First-principles data

Within r²SCAN+rVV10, the reaction Ti(NMe2)3* + F* + Ga(NMe2)3(g) → Ti(NMe2)4* + GaF(NMe2)2(g) at a top Ti atom (originally bonded to 4 O and 2 F) on fluorinated anatase TiO2(101) carrying 10.3 F/nm² (lateral cell area of 1.16 nm²) (remark: not checked against measurements; a state may be metastable) is found to have an energy of reaction for ligand uptake of 1.17 eV.
An O atom (bonded to 1 In and 2 Zn; to 1 In and 3 Zn without the defect; 3.06 Å from the defect) at an O vacancy with one H 3.0 Å away (charge -1; as H on metal; the missing O was bonded to 1 In and 3 Zn; the metals nearest to the vacant site are Zn at 1.4 Å, Zn at 1.5 Å, In at 2.1 Å, Zn at 2.5 Å and Zn at 3.2 Å) in amorphous In-Zn oxide (In:Zn = 1:3) was studied in HSE06 on r²SCAN geometries (remark: such values missed their lab check; a learned potential made the glass; it may ionize in a larger cell; metals trap two of the electrons, and in HSE06 such forms are almost never as stable as charge +1), where its C_Q (e²qQ/h) of ¹⁷O equals 3.67 MHz.
Li substituting for Ta in amorphous Ir45Ta55 (arithmetic mean over sites) was studied in r2SCAN meta-GGA (remark: a learned potential made the glass), where its Bader effective charge of Li, positive for electron loss equals 0.82 e, its atoms-in-molecules (AIM) volume of Li equals 2.8 Å³, its magnetic moment on Li equals 0 μ_B and its nearest-neighbour distance from Li equals 2.51 Å.
Within TASK on r²SCAN geometries, Ta-substituted rutile GeO2 (P42/mnm) ([Ta] = 7.5×10²⁰ cm⁻³, 2.08% of Ge sites) (neutral dopants arranged periodically, fixed undoped r2SCAN cell, without spin-orbit interaction) (remark: not checked against measurements) is found to have a doping-induced shift of the lowest majority-spin CBM sublevel of -0.007 eV, a spectral weight of the lowest majority-spin level of the split conduction band minimum of 14 %, a ΔE on doping (2nd-lowest sublevel of the split CB edge, majority spin) of 0.103 eV and a second-lowest split CB-edge level spectral weight, majority spin of 84 %.
one CH4 molecule on free-standing graphene with a 16-atom hole (four rings, fused as in pyrene) whose 10 rim atoms are replaced by O was studied in rev-vdW-DF2 on r²SCAN+rVV10 geometries (remark: r2SCAN+rVV10 missed its lab check on the few such cases measured), where its physisorption energy (negative if bound) equals -0.118 eV.
Within r²SCAN+rVV10, the reaction Ge-S + H2 → Ge-H + H-S of one molecule with one Ge-S bond in GeS2 in non-crystalline form (lowest-lying among such bonds considered) (remark: this method missed its lab check on reaction energies; a learned potential made the glass; the attacked bond doesn't fully break) is found to have a reaction energy relative to the gas-phase molecule and the pristine glass (negative = exothermic) of -0.63 eV.
Within r2SCAN meta-GGA, the S_Ge–As_Ge complex in diamond-cubic germanium in No. 227 (experimental lattice constants, q = +1, C_3v point group) is found to have a mean S–Ge distance over 3 neighbors of the defect S atom in a 64-site cell with one k-point of 2.378 Å and a total spin magnetic moment of 0 μ_B.
Within RPBE//r²SCAN+rVV10, the etch step *TiF2 + *F → TiF3(g) (the Ti is an adatom, and takes F from the terrace) on Ti(0001) with a terrace F coverage of 7.6 nm⁻² (lateral cell area of 1.19 nm²) (remark: not checked against measurements; its electronic state is in doubt; r2SCAN+rVV10's magnetism here may be an artefact) is found to have a ΔE_r for forming the adsorbed products, before they desorb of 0.56 eV.
Within r2SCAN meta-GGA, the Σ33 (225)[1-10] symmetric tilt grain boundary in fcc Cu (remark: this method missed its lab check; may include another fault beside the boundary; may depend on the cell's size) is found to have an interfacial energy of the grain boundary of 0.598 J/m².
an extra Rh atom in amorphous SiOₓ with x = 1.75 (mean over cells' lowest sites) was studied in r²SCAN+rVV10 on r²SCAN geometries (remark: not checked against measurements; the glass is a bond-switching model; charge or spin leaves the guest in some cells; an electronic state is unsure; inside a band), where its (3+/2+) level relative to the valence band maximum equals -1.12 eV.
Within RPBE, a Si dangling bond back-bonded to three O atoms near the interface of SiO2 on Si0.75Ge0.25(001) strained to Si (3.6 Å into the amorphous SiO2 from interface 2, total charge 0, reaction: Si• + H2O → Si-OH + H) (remark: one path at one site in one model; the bonds that change differ from those named; the released atom ends up bonded, not free; not checked against measurements) is found to have an energy of the reaction-path end point relative to the neutral dangling bond and H2O at infinite separation of -1.14 eV.
Within HSE06 (relaxed in HSE06), Cl on O's site in amorphous Ga-Zn oxide (Ga:Zn = 1:5) (mean over sites) (remark: a learned potential made the glass; not checked against measurements; some of its traps are shallow in r2SCAN, and may ionise in a larger cell) is found to have a (+/−) level's depth below the conduction band minimum of -0.32 eV.
Br trapped at a vacancy of Si in CoSi in P213 was studied in r²SCAN+rVV10 on rescaled r²SCAN geometries (remark: not checked against measurements; the small cell strains the interstitial, raising its energy), where its log10 of the vacancy concentration per host atom required to trap 50% of the Br at 100 °C equals -114.0, its log10 of the vacancy concentration per host atom required to trap 50% of the Br at 400 °C equals -63.2 and its log10 of the vacancy concentration per host atom required to trap 50% of the Br at 800 °C equals -39.7.
The Li_Ga–F_O complex in monoclinic gallium oxide (charge +2, spin 3/2, on the Ga site with 4 O at a mean 1.84 Å and the O site with 4 Ga at a mean 2.01 Å, about Cs symmetry, nucleus: Ga with 6 O at 1.93 to 2.06 Å, 4.4 Å from the atom with the most spin, mean of 2 alike) was studied in PBEsol on HSE06 geometries (remark: the ground state is unsure), where its spin density integrated over the atom's Voronoi cell equals -0.005 electrons.
Within r2SCAN meta-GGA, substitutional N on an O site near the amorphous HfO2/amorphous In3GaZn2O8 interface (0.5 Å into the amorphous HfO2 from interface 1, at a site bonded to 2 Hf + 1 In + 1 Zn, Fermi level at the VBM of amorphous In3GaZn2O8, against N2 molecules and O2 molecules) (remark: one site in one model; not converged with the cell's size; not checked against measurements) is found to have a formation energy (q = +2) of 3.91 eV.
Within r²SCAN on HSE06 geometries, the Vac_Al–Si_Al complex in wurtzite aluminum nitride in No. 186 (charge 0, spin 1, about C1 symmetry, nucleus: N with 3 Al at 1.86 to 1.89 Å, 3.51 Å from the atom with the most spin) is found to have a ¹⁴N NQCC of 4.97 MHz and a spin density integrated over the atom's Voronoi cell of 0.754 electrons.